Within harmonic transition-state theory on optB88-vdW//rev-vdW-DF2, the reaction IrO(MeCp)* → IrO* + (MeCp)* on Ir(211) (remark: the same calculation in rev-vdW-DF2 missed its lab check on barriers; an adsorbate's ring lies on the surface, and has nearly left its metal) is found to have a log₁₀ of the forward rate constant k_f (s⁻¹) at 200 °C of 10.6, a log₁₀ of the forward rate constant k_f (s⁻¹) at 300 °C of 11.0 and a log₁₀ of the forward rate constant k_f (s⁻¹) at 400 °C of 11.3.